Calculated properties

According to transition-state theory on rev-vdW-DF2//r2SCAN+rVV10, bis(ethylcyclopentadienyl)ruthenium adsorbed on a full inhibitor layer of trimethoxy(phenyl)silane (bound by SiPh(OMe)3 → SiC8H11O2* + CH3O*; 1.1 per nm²), less one molecule per cell, on clean (100)-oriented TiN surface (in-plane cell area 1.78 nm², pressure of the gas 10 Pa) (remark: not checked against measurements; with estimated vibrations) has a log10 of the equilibrium fractional coverage of the molecular (non-dissociated) precursor state at 250 °C, ignoring its reactions of -4.8.